Q: What does SevenNet-0 (machine-learned potential) give for CoNiGeSi (space group Pmn21) (+1.2% uniaxial strain along [010])?
A: The strain-induced change in total energy is 0.314 meV per atom and the stress along the uniaxial loading direction (positive for tension) is 0.613 GPa.

Task: estimate the CHGNet 0.3.0 (machine-learned potential) result for Ca$_2$Pd$_2$Ge (space group Fdd2) ((100) in-plane biaxial strain of +1%).
Answer: strain-induced change in total energy 0.611 meV per atom and average in-plane stress (tensile positive) 0.434 GPa

Task: estimate the LDA result for GeBi2Sb2Te7 (space group P-3m1) (+3% biaxial strain in the (0001) plane, other dimensions held).
Answer: strain-induced change in total energy 18.66 meV per atom and average in-plane stress (tensile positive) 2.979 GPa

Q: What does PET-OMat-S+D3(BJ) (machine-learned potential) give for Au$_4$InBi (space group R3) ((0001) in-plane biaxial strain of -1.5%)?
A: The strain-induced change in total energy is 3.694 meV per atom and the average in-plane stress (tensile positive) is -1.987 GPa.

Task: estimate the PET-MAD-S 1.6+D3(BJ) (machine-learned potential) result for Sb2Te3 (space group R-3m) (+3% biaxial strain in the (0001) plane, other dimensions held).
Answer: strain-induced change in total energy 13.58 meV per atom and average in-plane stress (tensile positive) 2.078 GPa

Task: estimate the PBEsol result for Na4H3F (space group Pm-3m) (+1% uniaxial strain along [110]).
Answer: strain-induced change in total energy 0.192 meV per atom and stress along the uniaxial loading direction (positive for tension) 0.520 GPa

Task: estimate the PBEsol result for a sheet of In$_2$Te$_3$ (in-plane ε$_{xx}$ = ε$_{yy}$ = -2%) (remark: doubtful).
Answer: strain-induced change in total energy 8.123 meV per atom

Q: What does MACE-MPA-0 (machine-learned potential) give for InAl$_3$C$_3$ (space group P-6m2) (+1.5% [1-100] uniaxial strain)?
A: The strain-induced change in total energy is 1.691 meV per atom and the stress along the uniaxial loading direction (positive for tension) is 2.647 GPa.

Task: estimate the PET-MAD-S 1.6 (machine-learned potential) result for LiAg3Cl4 (space group C2/m) (+3% biaxial strain in the (001) plane, other dimensions held).
Answer: strain-induced change in total energy 9.647 meV per atom and average in-plane stress (tensile positive) 2.357 GPa

Q: What does GFN1-xTB (tight binding) give for wurtzite AlP (space group P63mc) (+2% biaxial strain in the (0001) plane, other dimensions held)?
A: The strain-induced change in total energy is 8.581 meV per atom and the average in-plane stress (tensile positive) is 3.042 GPa.

Q: What does rigid-ion Morse (force field) give for cubic CaTiO3 (space group Pm-3m) (-1% biaxial strain in the (001) plane)?
A: The strain-induced change in total energy is 2.277 meV per atom and the average in-plane stress (tensile positive) is -3.261 GPa.

Task: estimate the PBEsol result for Ba$_4$BiSb (space group I4mm) ((001) in-plane biaxial strain of -2%).
Answer: strain-induced change in total energy 4.980 meV per atom and average in-plane stress (tensile positive) -0.916 GPa

Task: estimate the SevenNet-0 (machine-learned potential) result for BaSr$_2$Ti$_3$O$_9$ (space group P-3m1) ((11-20) in-plane biaxial strain of +1%).
Answer: strain-induced change in total energy 2.511 meV per atom and average in-plane stress (tensile positive) 3.172 GPa

Q: What does PET-OMat-S (machine-learned potential) give for Hf$_2$Zr$_2$TiN$_5$ (space group Immm) ((010) in-plane biaxial strain of -1%)?
A: The strain-induced change in total energy is 4.087 meV per atom and the average in-plane stress (tensile positive) is -5.820 GPa.

Task: estimate the PET-OMat-S (machine-learned potential) result for PtNi$_3$ (space group Pmmm) (+1.6% [010] uniaxial strain).
Answer: strain-induced change in total energy 1.296 meV per atom and stress along the uniaxial loading direction (positive for tension) 2.192 GPa

Task: estimate the GFN1-xTB (tight binding) result for PdNi$_3$Si$_4$ (space group Pm) ((100) biaxial strain, ε$_∥$ = +2.25%, ε$_⊥$ = 0) (remark: doubtful: it relaxed to a cell whose proportions differ from the given one's by over 8%).
Answer: strain-induced change in total energy 9.040 meV per atom and average in-plane stress (tensile positive) 3.856 GPa

Q: What does GFN1-xTB (tight binding) give for Ge$_2$Si (space group P3m1) (+1% [11-20] uniaxial strain)?
A: The strain-induced change in total energy is 0.717 meV per atom and the stress along the uniaxial loading direction (positive for tension) is 0.966 GPa.

Task: estimate the PBEsol result for Zn2SSe (space group Pmn21) (+1.6% biaxial strain in the (010) plane, other dimensions held).
Answer: strain-induced change in total energy 5.310 meV per atom and average in-plane stress (tensile positive) 2.477 GPa

Q: What does r2SCAN give for Li$_2$GeO$_3$ (space group Cmc2$_1$) ((010) in-plane biaxial strain of +1%)?
A: The strain-induced change in total energy is 0.992 meV per atom and the average in-plane stress (tensile positive) is 1.492 GPa.

Q: What does PBE give for MgZnGa4O8 (space group F-43m) (-2.4% biaxial strain in the (110) plane)?
A: The strain-induced change in total energy is 12.89 meV per atom and the average in-plane stress (tensile positive) is -7.801 GPa.

Q: What does PET-OMat-S (machine-learned potential) give for NaNCO (space group R3m) (+2.4% [0001] uniaxial strain)?
A: The strain-induced change in total energy is 1.983 meV per atom and the stress along the uniaxial loading direction (positive for tension) is 1.804 GPa.

Q: What does GFN1-xTB (tight binding) give for Ga$_4$PAs$_3$ (space group I-42m) ((001) in-plane biaxial strain of -1.5%)?
A: The strain-induced change in total energy is 3.090 meV per atom and the average in-plane stress (tensile positive) is -1.427 GPa.

Q: What does SevenNet-0 (machine-learned potential) give for rock-salt PbTe (space group Fm-3m) (-2% biaxial strain in the (001) plane)?
A: The strain-induced change in total energy is 9.777 meV per atom and the average in-plane stress (tensile positive) is -2.325 GPa.

Q: What does rVV10 give for hexagonal GeSb$_4$Te$_7$ ((0001) in-plane biaxial strain of +2%)?
A: The strain-induced change in total energy is 5.303 meV per atom and the average in-plane stress (tensile positive) is 1.258 GPa.

Q: What does MACE-MPA-0 (machine-learned potential) give for PtNi3GeSi3 (space group Pm) (+1.2% uniaxial strain along [010])?
A: The strain-induced change in total energy is 0.419 meV per atom and the stress along the uniaxial loading direction (positive for tension) is 0.853 GPa.

Task: estimate the SevenNet-0 (machine-learned potential) result for Cs$_2$LiCoF$_6$ (space group R-3m) ((0001) in-plane biaxial strain of -1%).
Answer: strain-induced change in total energy 0.574 meV per atom and average in-plane stress (tensile positive) -0.581 GPa

Q: What does GFN1-xTB (tight binding) give for SnSi$_3$CGe$_3$ (space group Cm) (+2.4% [001] uniaxial strain)?
A: The strain-induced change in total energy is 3.597 meV per atom and the stress along the uniaxial loading direction (positive for tension) is 2.389 GPa.

Q: What does SevenNet-0 (machine-learned potential) give for Cr$_2$Se$_3$ (space group R-3) (+1.5% [0001] uniaxial strain)?
A: The strain-induced change in total energy is 0.805 meV per atom and the stress along the uniaxial loading direction (positive for tension) is 0.850 GPa.

Task: estimate the MACE-MPA-0 (machine-learned potential) result for MgCdSiGeO$_6$ (space group R3) ((0001) in-plane biaxial strain of +1.5%).
Answer: strain-induced change in total energy 6.332 meV per atom and average in-plane stress (tensile positive) 6.410 GPa

Q: What does SevenNet-l3i5+D3(BJ) (machine-learned potential) give for W$_2$S$_3$Te (space group P3m1) (-3.6% [1-100] uniaxial strain)?
A: The strain-induced change in total energy is 9.241 meV per atom and the stress along the uniaxial loading direction (positive for tension) is -4.300 GPa.

Task: estimate the PBE result for Cd$_5$SSe$_2$Te$_2$ (space group R3m) (uniaxially strained by +1% along [0001], zero transverse strain).
Answer: strain-induced change in total energy 0.460 meV per atom and stress along the uniaxial loading direction (positive for tension) 0.690 GPa

Q: What does PET-OMat-S (machine-learned potential) give for InAl$_2$N$_3$ (space group P3m1) (+2% [11-20] uniaxial strain)?
A: The strain-induced change in total energy is 3.527 meV per atom and the stress along the uniaxial loading direction (positive for tension) is 4.466 GPa.